Computed values

1. TiS2 in R-3m, no. 166, hole trapped by its own lattice distortion: r²SCAN+rVV10 (remark: no self-trapped carrier was found) energy gain upon self-trapping 0.00 eV
2. 4H-ZnS, point defect Al_Zn, site 2a at 0 0 0, in the growth that favours it most: r²SCAN with HSE06 band edges ΔHf (EF = E_VBM + Eg/2) -0.29 eV